DFT results

Formula; System; Method; Hydrogen–nitrogen distance for the bond that the reaction forms [angstrom]; MBO of the H–N bond that forms in the reaction
product complex of the gas-phase reaction Zr(N(CH3)2)4 + C6H5OH → Zr(OC6H5)(N(CH3)2)3 + HN(CH3)2; "singlet; second reactant: a molecular model of a phenolic hydroxyl; surface modeled: an oxidised carbon mask, or a resist"; ωB97X-D3(BJ); 1.02; 0.94